DFT results

1. LaScNiP2 (P63mc), neutral La vacancy, 30-atom cell: LDA electronic DOS in a window of about ±0.4 eV centered on the Fermi energy 0.426 states/eV per atom
2. Zr4Ru7Si6 (Im-3m), Ti substituting for Zr, 1 in 8: HSEsol electronic DOS in a window of about ±0.4 eV centered on the Fermi energy 0.320 states/eV per atom
3. NbMo4CuAl2 (Pm): r2SCAN+D3(BJ) electronic DOS in a window of about ±0.4 eV centered on the Fermi energy 0.558 states/eV per atom
4. SrMg8Ir4 (I4/mmm): optB88-vdW electronic DOS in a window of about ±0.4 eV centered on the Fermi energy 0.680 states/eV per atom
5. TaWSSe3 (Cm), Nb substituting for Ta (next to 1 S and 5 Se), 1 in 4: rVV10 electronic DOS in a window of about ±0.4 eV centered on the Fermi energy 0.388 states/eV per atom
6. LaZnSn (P63/mmc): r2SCAN+SOC electronic DOS in a window of about ±0.4 eV centered on the Fermi energy 0.223 states/eV per atom
7. WRh3 (P63/mmc), Ga substitutional on W (Ga(W)), with 8.33% gallium: PBEsol electronic DOS in a window of about ±0.4 eV centered on the Fermi energy 0.677 states/eV per atom
8. HfZrTi4N6 (P3m1), neutral native N interstitial (N(i)), 48-atom supercell: HSE12s electronic DOS in a window of about ±0.4 eV centered on the Fermi energy 0.301 states/eV per atom
9. coldwellite (Pd3Ag2S), neutral Ag-on-Pd antisite defect (Ag(Pd)), 24-atom supercell: SCAN electronic DOS in a window of about ±0.4 eV centered on the Fermi energy 0.315 states/eV per atom
10. ZrCoSi (Pnma): HSE06 electronic DOS in a window of about ±0.4 eV centered on the Fermi energy 0.456 states/eV per atom
11. ZrAgPdSn (F-43m): optB88-vdW electronic DOS in a window of about ±0.4 eV centered on the Fermi energy 0.409 states/eV per atom
12. SrMnGa2Ge (P2/m): LDA electronic DOS in a window of about ±0.4 eV centered on the Fermi energy 0.585 states/eV per atom, spin polarisation in the vicinity of the Fermi level 11.03 %, largest atomic spin magnetic moment 0.247 μB